ωB97M-V//PBE0-D3(BJ) predicts that gaseous Co(tfac)2 (tfac: trifluoroacetylacetonato) has an energy of the doublet relative to the quartet of 40.9 kJ/mol.
r2SCAN-D4//PBE0-D3(BJ) predicts that gaseous ReI4 (remark: a ground state's spin is unsure) has an energy of the doublet relative to the quartet of 16.0 kJ/mol.
ωB97M-V//ωB97X-D3(BJ) gives gaseous Ir(CH3CH(CH3)O)F5 (remark: the doublet is spin-contaminated, so the true gap may be twice this; strong spin-orbit coupling is left out) an energy of the doublet relative to the quartet of 32.8 kJ/mol.
ωB97M(2)//PBE0-D3(BJ) gives gaseous Co(acac)2 (acac: acetylacetonato) an energy of the doublet relative to the quartet of 10.4 kJ/mol.
ωB97M-V//ωB97X-D3(BJ) gives gaseous Co(SiH2Cl)(tmeda)Cl (tmeda: tetramethylethylenediamine) an energy of the doublet relative to the quartet of 39.5 kJ/mol.